Simulation summary

- AlYGe (I4/mmm, no. 139): r²SCAN imaginary dielectric function ε<sub>2</sub> (interband only) at 3 eV 18, imaginary dielectric function ε<sub>2</sub> (interband only) at 5 eV 11
- Sn<sub>3</sub>As<sub>4</sub> (C2/m, no. 12): r2SCAN+rVV10 imaginary dielectric function ε<sub>2</sub> (interband only) at 3 eV 16, imaginary dielectric function ε<sub>2</sub> (interband only) at 5 eV 8.2
- Ga<sub>7</sub>NiSr<sub>2</sub> (P-4m2, no. 115): r²SCAN imaginary dielectric function ε<sub>2</sub> (interband only) at 0.5 eV 56, imaginary dielectric function ε<sub>2</sub> (interband only) at 0.75 eV 33, imaginary dielectric function ε<sub>2</sub> (interband only) at 1 eV 22, imaginary dielectric function ε<sub>2</sub> (interband only) at 1.25 eV 17, imaginary dielectric function ε<sub>2</sub> (interband only) at 1.5 eV 16, imaginary dielectric function ε<sub>2</sub> (interband only) at 2 eV 27
- Zr2Ru5AlSi2 (P4/mbm): r²SCAN imaginary dielectric function ε<sub>2</sub> (interband only) at 3 eV 21, imaginary dielectric function ε<sub>2</sub> (interband only) at 5 eV 11
- Al<sub>2</sub>MgY<sub>3</sub> (P4/mmm, no. 123): r²SCAN imaginary dielectric function ε<sub>2</sub> (interband only) at 0.5 eV 16, imaginary dielectric function ε<sub>2</sub> (interband only) at 0.75 eV 16, imaginary dielectric function ε<sub>2</sub> (interband only) at 1 eV 22, imaginary dielectric function ε<sub>2</sub> (interband only) at 1.25 eV 33, imaginary dielectric function ε<sub>2</sub> (interband only) at 1.5 eV 37, imaginary dielectric function ε<sub>2</sub> (interband only) at 2 eV 24
- Al<sub>3</sub>PdHf<sub>3</sub>Si<sub>2</sub> (P-62m, no. 189): r²SCAN imaginary dielectric function ε<sub>2</sub> (interband only) at 0.5 eV 63, imaginary dielectric function ε<sub>2</sub> (interband only) at 0.75 eV 41, imaginary dielectric function ε<sub>2</sub> (interband only) at 1 eV 36, imaginary dielectric function ε<sub>2</sub> (interband only) at 1.25 eV 30, imaginary dielectric function ε<sub>2</sub> (interband only) at 1.5 eV 27, imaginary dielectric function ε<sub>2</sub> (interband only) at 2 eV 23
- Rh<sub>2</sub>YSi<sub>4</sub> (Pnma, no. 62): r²SCAN imaginary dielectric function ε<sub>2</sub> (interband only) at 3 eV 18, imaginary dielectric function ε<sub>2</sub> (interband only) at 5 eV 10
- IrCa<sub>3</sub>N<sub>3</sub> (P6<sub>3</sub>/m, no. 176): r²SCAN imaginary dielectric function ε<sub>2</sub> (interband only) at 3 eV 1.3, imaginary dielectric function ε<sub>2</sub> (interband only) at 5 eV 5.3
- Zn<sub>17</sub>AgY (R3m, no. 160): r²SCAN imaginary dielectric function ε<sub>2</sub> (interband only) at 0.5 eV 133, imaginary dielectric function ε<sub>2</sub> (interband only) at 0.75 eV 115, imaginary dielectric function ε<sub>2</sub> (interband only) at 1 eV 73, imaginary dielectric function ε<sub>2</sub> (interband only) at 1.25 eV 46, imaginary dielectric function ε<sub>2</sub> (interband only) at 1.5 eV 41, imaginary dielectric function ε<sub>2</sub> (interband only) at 2 eV 31
- Y<sub>3</sub>GeO<sub>2</sub> (Immm, no. 71): r²SCAN imaginary dielectric function ε<sub>2</sub> (interband only) at 3 eV 7.1, imaginary dielectric function ε<sub>2</sub> (interband only) at 5 eV 4.6
- Zn<sub>2</sub>Au<sub>7</sub>Ag (I4/mmm, no. 139): r²SCAN imaginary dielectric function ε<sub>2</sub> (interband only) at 0.5 eV 101, imaginary dielectric function ε<sub>2</sub> (interband only) at 0.75 eV 60, imaginary dielectric function ε<sub>2</sub> (interband only) at 1 eV 33, imaginary dielectric function ε<sub>2</sub> (interband only) at 1.25 eV 21, imaginary dielectric function ε<sub>2</sub> (interband only) at 1.5 eV 17, imaginary dielectric function ε<sub>2</sub> (interband only) at 2 eV 6.9
- Mn2Cm2O7 (Fd-3m): r2SCAN+U imaginary dielectric function ε<sub>2</sub> (interband only) at 0.5 eV 3.6, imaginary dielectric function ε<sub>2</sub> (interband only) at 0.75 eV 3.2, imaginary dielectric function ε<sub>2</sub> (interband only) at 1 eV 5.6, imaginary dielectric function ε<sub>2</sub> (interband only) at 1.25 eV 4.9, imaginary dielectric function ε<sub>2</sub> (interband only) at 1.5 eV 5.2, imaginary dielectric function ε<sub>2</sub> (interband only) at 2 eV 4.4
- Ga<sub>2</sub>Ag<sub>2</sub>Mg<sub>2</sub>Ba (R-3m, no. 166): r²SCAN imaginary dielectric function ε<sub>2</sub> (interband only) at 0.5 eV 103, imaginary dielectric function ε<sub>2</sub> (interband only) at 0.75 eV 41, imaginary dielectric function ε<sub>2</sub> (interband only) at 1 eV 20, imaginary dielectric function ε<sub>2</sub> (interband only) at 1.25 eV 17, imaginary dielectric function ε<sub>2</sub> (interband only) at 1.5 eV 11, imaginary dielectric function ε<sub>2</sub> (interband only) at 2 eV 7.8
- Fe<sub>13</sub>Si<sub>3</sub> (Pm-3m, no. 221): r²SCAN imaginary dielectric function ε<sub>2</sub> (interband only) at 0.5 eV 80, imaginary dielectric function ε<sub>2</sub> (interband only) at 0.75 eV 36, imaginary dielectric function ε<sub>2</sub> (interband only) at 1 eV 28, imaginary dielectric function ε<sub>2</sub> (interband only) at 1.25 eV 22, imaginary dielectric function ε<sub>2</sub> (interband only) at 1.5 eV 21, imaginary dielectric function ε<sub>2</sub> (interband only) at 2 eV 24
- HfGa2Ge (I4/mmm): r²SCAN imaginary dielectric function ε<sub>2</sub> (interband only) at 0.5 eV 50, imaginary dielectric function ε<sub>2</sub> (interband only) at 0.75 eV 42, imaginary dielectric function ε<sub>2</sub> (interband only) at 1 eV 29, imaginary dielectric function ε<sub>2</sub> (interband only) at 1.25 eV 29, imaginary dielectric function ε<sub>2</sub> (interband only) at 1.5 eV 32, imaginary dielectric function ε<sub>2</sub> (interband only) at 2 eV 35
- V5Mo4Rh (P4/mmm): r²SCAN imaginary dielectric function ε<sub>2</sub> (interband only) at 0.5 eV 150, imaginary dielectric function ε<sub>2</sub> (interband only) at 0.75 eV 85, imaginary dielectric function ε<sub>2</sub> (interband only) at 1 eV 69, imaginary dielectric function ε<sub>2</sub> (interband only) at 1.25 eV 51, imaginary dielectric function ε<sub>2</sub> (interband only) at 1.5 eV 39, imaginary dielectric function ε<sub>2</sub> (interband only) at 2 eV 27
- Au<sub>5</sub>Pd<sub>4</sub> (Immm, no. 71): r²SCAN imaginary dielectric function ε<sub>2</sub> (interband only) at 0.5 eV 39, imaginary dielectric function ε<sub>2</sub> (interband only) at 0.75 eV 35, imaginary dielectric function ε<sub>2</sub> (interband only) at 1 eV 31, imaginary dielectric function ε<sub>2</sub> (interband only) at 1.25 eV 26, imaginary dielectric function ε<sub>2</sub> (interband only) at 1.5 eV 22, imaginary dielectric function ε<sub>2</sub> (interband only) at 2 eV 16
- Ba2AuZn5 (Cmcm): r²SCAN imaginary dielectric function ε<sub>2</sub> (interband only) at 3 eV 8.2, imaginary dielectric function ε<sub>2</sub> (interband only) at 5 eV 4.5
- NiV2S6 (C2/m): r2SCAN+rVV10 imaginary dielectric function ε<sub>2</sub> (interband only) at 3 eV 11, imaginary dielectric function ε<sub>2</sub> (interband only) at 5 eV 8.6
- TaMoGaC (P-3m1): r²SCAN imaginary dielectric function ε<sub>2</sub> (interband only) at 3 eV 20, imaginary dielectric function ε<sub>2</sub> (interband only) at 5 eV 7.7
- La2Rh6GeB (Pmmn): r²SCAN imaginary dielectric function ε<sub>2</sub> (interband only) at 3 eV 15, imaginary dielectric function ε<sub>2</sub> (interband only) at 5 eV 8.2
- Bi<sub>6</sub>PtNi<sub>2</sub> (P-31m, no. 162): r2SCAN+rVV10 imaginary dielectric function ε<sub>2</sub> (interband only) at 3 eV 12, imaginary dielectric function ε<sub>2</sub> (interband only) at 5 eV 6.0
- RhRu<sub>2</sub>Y<sub>5</sub> (I4/mcm, no. 140): r²SCAN imaginary dielectric function ε<sub>2</sub> (interband only) at 0.5 eV 78, imaginary dielectric function ε<sub>2</sub> (interband only) at 0.75 eV 54, imaginary dielectric function ε<sub>2</sub> (interband only) at 1 eV 34, imaginary dielectric function ε<sub>2</sub> (interband only) at 1.25 eV 30, imaginary dielectric function ε<sub>2</sub> (interband only) at 1.5 eV 28, imaginary dielectric function ε<sub>2</sub> (interband only) at 2 eV 22
- SrCa12Ag6 (Im-3): r²SCAN imaginary dielectric function ε<sub>2</sub> (interband only) at 0.5 eV 78, imaginary dielectric function ε<sub>2</sub> (interband only) at 0.75 eV 57, imaginary dielectric function ε<sub>2</sub> (interband only) at 1 eV 28, imaginary dielectric function ε<sub>2</sub> (interband only) at 1.25 eV 13, imaginary dielectric function ε<sub>2</sub> (interband only) at 1.5 eV 11, imaginary dielectric function ε<sub>2</sub> (interband only) at 2 eV 5.4